Computed values

| formula | system | theory | remark | solution energy with bulk rhodium as the reference state [eV] | solution energy (atomic Rh reference) [eV] |
|---|---|---|---|---|---|
| added Rh atom in a-LaAlO3 | in charge state -1, EF = (E_VBM + E_CBM)/2, averaged over the most favourable site per cell | r2SCAN+rVV10 on r2SCAN geometries | not checked against measurements; a learned potential made the glass | 2.94 | -2.85 |